RPBE predicts that Ge at the Cu/β-Si3N4 coincidence phase boundary, (111) plane of Cu against (0001) plane of β-Si3N4 (one solute atom per 0.50 nm², matched at 9:1 surface cells, rotated by 0°, Si3N4 strained by -0.3% and -0.3%) (remark: the same calculation in r2SCAN missed its lab check; an idealized interface, with no sites tried inside the Si3N4; the fracture surfaces are metastable; the conductor would break within itself first; holds only for this coverage, as the guest rebuilds the face; includes a transfer of charge that parted faces wouldn't have) has an effect of solute on work of separation, per solute atom, Rice-Wang (positive = cohesion-enhancing, negative = embrittling), Si3N4-side fracture surface carrying the solute of 0.03 eV.

r²SCAN ΔSCF on r²SCAN+rVV10 geometries gives a surface O atom (bonded to H and Si, and to Hf of the adsorbate; level with the adsorbate-free surface's top heavy atom) beside the adsorbed product of the step O-HfCl3* + AcOH → O-HfCl2(OAc)* + HCl (earlier: HfCl4 binds at O-H and loses Cl as HCl) on α-cristobalite SiO2(101) with 4.9 Q³ silanols/nm² (coverage 0.61 per nm²) (remark: its lab check passed, but had no case like this; the product may have lower forms) an O 1s BE (vs. E_vac of the adsorbate-free surface, one-point calibration to experiment) of 539.53 eV, an O 1s binding energy shift relative to the substrate peak of 1.56 eV, an O 1s XPS shift due to initial-state effects, measured from the substrate's own peak of 1.38 eV and a final-state contribution to the O 1s core-level shift relative to the substrate peak of 0.18 eV.

PBEsol on r²SCAN geometries predicts that substitutional Ga on the Al site in PtAl2 [Fm-3m] (remark: not checked against measurements) has a Ga impurity formation energy, referenced to bulk Ga and bulk Al of 0.40 eV.

binary-encounter-Bethe (BEB) theory on G0W0 levels//ωB97X-D3(BJ) gives gaseous TeCl4 (name: tellurium tetrachloride) (remark: not checked against measurements) a total electron-impact ionization cross section Q_ion(100 eV) of 17.4 Å², a total electron-impact ionization cross section Q_ion(200 eV) of 13.2 Å², a total electron-impact ionization cross section Q_ion(500 eV) of 7.44 Å² and a total electron-impact ionization cross section Q_ion(1000 eV) of 4.43 Å².

r²SCAN+rVV10 gives the band of the rock of CH3 bonded to Si (mixed with the rock of CH3 bonded to Mo and Si; the lower in wavenumber of 2 such; one mode per cell) at the reacting site before the step Cl* + SiMe3* → SiMe3Cl (earlier: SiMe3Cl dissociates at its bond to Cl) on clean Mo(110) surface (1.1 nm² cell) (remark: not checked against measurements) an IR intensity per cell from the dynamic dipole normal to the surface of 1.7 km/mol.

DD-RSH-CAM predicts that substitutional Ba on the Ta site in ferroelectric LiTaO3 [R3c] has a (3+/+) defect level above the top of the valence band of 2.40 eV, a (3+/+) defect level below the bottom of the conduction band of 4.14 eV, a (+/-) defect level above the top of the valence band of 2.50 eV, a (+/-) defect level below the bottom of the conduction band of 4.04 eV, a (-/3-) defect level above the top of the valence band of 3.08 eV and a (-/3-) defect level below the bottom of the conduction band of 3.47 eV.

r²SCAN+rVV10 predicts that the etch step (*N)3Si(NH2) + HF(g) + H2O(g) → (*N)2SiF(NH2) + *NH + H2O(g) (HF breaking the Si-N back bond, with H2O as the proton's relay) on β-Si3N4(10-10) with 4.5 × 10¹⁴ NH2/cm² and 4.5 × 10¹⁴ NH/cm² (1.32 nm² cell) has a change in supercell dipole along the outward surface normal, from the pre-reaction surface to the post-reaction surface free of gaseous products of -0.12 e Å.

HSE06 hybrid DFT predicts that migration of the Pt interstitial in hafnon (HfSiO4) (path: the lowest for long-range travel along one line, charge 0) (remark: not checked against measurements) has a lowest principal value of the elastic dipole difference, saddle point minus orientation-averaged ground state (positive = expansive) of -0.4 eV, an intermediate principal value of the saddle-point elastic dipole tensor relative to the orientation-averaged ground state (positive = expansive) of 0.8 eV and a largest principal value of the saddle-point elastic dipole tensor relative to the orientationally averaged ground-state dipole tensor (positive for lattice expansion) of 6.3 eV.

r²SCAN+rVV10 predicts that a C atom (bonded to O and 2 C, and to O of the surface) of intact adsorbed hexafluoroacetylacetone (enol) on amorphous HfO2 with 6.7 F per nm² (coverage 0.84 per nm²) (remark: one small patch, and a learned potential made the glass; the surface is metastable, as it has a lower form; a bond of the surface opens) has a d(C–O) of 1.36 angstrom, a d_min(C–C) of 1.51 angstrom, a max. C-C bond distance of 1.55 angstrom, a length of the C-O bond to the substrate of 1.45 angstrom and a height h above the top non-H atom of the adsorbate-free slab of -1.6 angstrom.

GGA-PBEsol predicts that TaIr [Pmma] (remark: not checked against measurements; the phonons aren't converged; the lattice has imaginary phonons at 295 K in one or more functionals) has an electron-phonon coupling constant λ of 0.764, a λtr (∥ a) of 0.842, a b-axis transport EPC constant of 0.993, a transport electron-phonon coupling constant λtr along c of 0.672 and an Allen-Dynes logarithmic average phonon frequency of 10.7 meV.

ωB97X-D3(BJ) gives the transition state of the gas-phase reaction Ru(cyclo[CHCHCHCHN])(EtCp) + Si(OH)3(Si(OH)3) → Ru(Si(OH)3)(EtCp) + Si(OH)3(cyclo[NCHCHCHCH]) (singlet path; second reactant: a molecular model of an oxygen vacancy, which is an Si-Si bond; surface modeled: silica) (remark: another of the model's groups binds in the highest saddle, which may lie too low) a Si-N distance (forming bond) of 2.16 angstrom and a BO_Mayer(Si–N) of the forming bond of 0.34.

r²SCAN ΔSCF on r²SCAN+rVV10 geometries predicts that an F atom (bonded to C, and to Al of the surface; one of 2 alike) of intact adsorbed hexafluoroacetylacetone (enol) on clean α-Al2O3(0001) surface (coverage 0.73 per nm²) (remark: not checked against measurements; at best metastable, as a reacted form is lower; a bond of the surface opens) has a core-level F 1s binding-energy shift (relative to F bonded to C in gaseous Hhfac, a weighted mean over 4 such atoms) of -0.71 eV, an initial-state part of the F 1s shift (relative to F bonded to C in gaseous Hhfac, a weighted mean over 4 such atoms) of 0.80 eV and a final-state (screening) part of the F 1s shift (relative to F bonded to C in gaseous Hhfac, a weighted mean over 4 such atoms) of -1.51 eV.

DFT-LDA predicts that perovskite SrZrO3 with 1 Zn for Zr and 1 O vacancy in 8 formula units (lowest arrangement found, stress-free, space group P1, pseudocubic axes a ≤ b ≤ c) (remark: not checked against measurements) has a cell length a of 4.039 angstrom, a b-axis lattice constant of 4.041 angstrom, a c-axis lattice constant of 4.047 angstrom, a unit-cell volume per formula unit (V/Z) of 66.03 Å³, an average inter-octahedral bond angle at the shared anions of 154.8 deg and a maximum absolute deviation of the lattice angles α, β, γ from 90° of 0.4 deg.

PW6B95-D3(BJ)//ωB97X-D3(BJ) gives the gas-phase abstraction pathway from YCl3 + CH3 to YCl2 + CH3Cl (remark: the same calculation in ωB97M-V missed its lab check on transition metals' reaction enthalpies) a heat of reaction ΔH at 298 K of 154.1 kJ/mol.

r²SCAN+rVV10 predicts that N-doped tetragonal (P42/nmc) Hf0.5Zr0.5O2 with N on 3.12% of anion sites and charge-compensating O vacancies on 1.56% of O sites (clamped to the polar phase's (001) plane at -2% biaxial strain, in its own lowest orientation, one quasi-random Hf16Zr16O61N2 cell) (remark: not checked against measurements; the tetragonal cell is distorted, and is tetragonal only on average) has a mean optical dielectric constant of 5.03.

r²SCAN+rVV10 on r²SCAN geometries gives an extra Ru atom in amorphous GeSe (mean over cells' lowest sites) (remark: not checked against measurements; a learned potential made the glass; charge or spin leaves the guest in some cells; an electronic state is unsure) an acceptor ionization energy (0/-) of 0.65 eV.

HSE06 on r²SCAN geometries predicts that a Zn atom (bonded to 4 O; 3.35 Å from the defect) at an O vacancy holding two H (charge 0; as two H on metals; the missing O was bonded to 2 In and 1 Zn; nearest metals Zn at 2.0 Å, In at 2.1 Å, Zn at 2.9 Å, In at 3.1 Å and Zn at 3.4 Å) in non-crystalline In–Ga–Zn oxide with [In]:[Ga]:[Zn] = 2:1:2 (remark: such values missed their lab check; a learned potential made the glass; includes a lasting rearrangement of the glass; the sign means little, as η is near 1) has a QCC C_Q for Zn-67 of -15.8 MHz.

r2SCAN meta-GGA predicts that TiSi2 [P6222] (C40 structure, in shear on (0001) along [-12-10], other stresses relaxed) (remark: past the first instability in r2SCAN) has a relative volume change at 27% shear strain of 0.7 %, a relative volume change at 28% shear strain of 1.0 %, a relative volume change at 28.9% shear strain of 1.2 %, a relative volume change at 29.8% shear strain of 1.6 % and a relative volume change at 31.5% shear strain of 2.3 %.

r2SCAN meta-GGA predicts that a Ga atom (bonded to 5 O; 3.51 Å from the defect) at interstitial H (charge +1; as a hydroxyl; nearest metals Ga at 2.4 Å, Ga at 2.5 Å, Ga at 2.7 Å, Ga at 3.0 Å and Ga at 3.5 Å) in amorphous-phase Ga2O3 (remark: such values missed their lab check; a learned potential made the glass; includes a lasting rearrangement of the glass) has a gallium-71 quadrupolar coupling C_Q of 21.5 MHz and a η (EFG) of 0.73.

rev-vdW-DF2 gives the reaction Rh(CH2CHCHCH2)(Cp)* → Rh(Cp)* + CH2CHCHCH2* on Rh(100) (remark: this method missed its lab check; it probably has a faster way to split) an energy of the activated complex relative to the reactant in the gas phase of -3.31 eV.

ωB97X-D3(BJ) predicts that the prereaction complex for the ligand exchange Hf(C2H5)Cl3(g) + Zn(C2H5)2(g) → Hf(C2H5)2Cl2(g) + Zn(C2H5)Cl(g) (singlet) has a Zn-Cl bond distance (bond that forms during the reaction) of 2.79 angstrom and a Zn–Cl Mayer BO (bond made in the reaction) of 0.16.

HSE06 hybrid DFT gives a defect pair of substitutional Al on the Y site and substitutional Al on the Y site in cubic Y2O3 (charge -1, spin 1/2, on the Y site with 6 O at a mean 2.28 Å and the Y site with 6 O at a mean 2.28 Å, about C1 symmetry, nucleus: Al with 4 O at 1.82 to 1.86 Å, part of the defect, 3.26 Å from the atom with the most spin) (remark: the isotropic part lacks core polarization) an aluminum-27 A-tensor principal value closest to zero of 27.9 MHz, a principal ²⁷Al hyperfine coupling of second-largest magnitude of 28.2 MHz and a largest-magnitude principal value of the ²⁷Al hyperfine tensor of 30.0 MHz.

PBEsol ΔSCF on r²SCAN+rVV10 geometries gives a C atom (bonded to 2 H, N and C) of intact adsorbed BuNH2 on hydroxylated monoclinic ZrO2(-111), with 4.5 bridging OH per nm² (coverage 0.75 per nm²) (remark: its lab check passed, but had no case like this; a bond of the surface opens) a C 1s BE (vs. E_vac of the adsorbate-free surface, one-point calibration to experiment) of 290.51 eV.

HSE06 hybrid DFT gives K on C's site in 4H-SiC [P63mc] (4H polytype, hexagonal (h) C site, charge +1, 2 unpaired electrons) (remark: from a small supercell, whose images affect the defect strongly) a minimum principal value of the onsite force-constant tensor Φii of the potassium atom of 6.1 eV/Å², a K self-force constant in the principal direction of intermediate stiffness of 6.2 eV/Å² and a largest eigenvalue of the on-site force-constant matrix of K of 6.3 eV/Å².